Simulation summary

Compound; Space group; Functional; Enthalpy of formation [eV/atom]; lab value
ordered In2.5Ga0.5Cl4; F-43m; r2SCAN+rVV10; -1.08; -
SrCaCdAsP; Cmc21; r2SCAN+rVV10; -1.14; -
Ca2TiO(PO4)2; Cc; DFT (r2SCAN); -3.06; -
barium silver zirconium bromide BaAg2ZrBr8; P-1; r2SCAN+rVV10; -1.39; -
hafnium manganese aluminum silicide Hf3MnAl3Si2; P-62m; DFT (r2SCAN); -0.53; -
Ti-Nb-Pd compound TiNb2Pd; F-43m; DFT (r2SCAN); -0.17; -
Co-Ni compound Co25Ni4; I-43m; DFT (r2SCAN); 0.06; -
thallium yttrium uranium selenide Tl2YUSe4; P2/m; r2SCAN+rVV10; -1.40; -
HgTe (mercury telluride); Pnma; r2SCAN+rVV10; -0.14; HgTe (F-43m): formation enthalpy = -33.9 kJ/mol (298 K)
Tl(H2S)(SH); P-1; r2SCAN+rVV10; -0.21; -
Ba2GeSe4; Ama2; r2SCAN+rVV10; -1.57; -
potassium sodium protactinium iodide KNaPaI6; P-31c; r2SCAN+rVV10; -1.34; -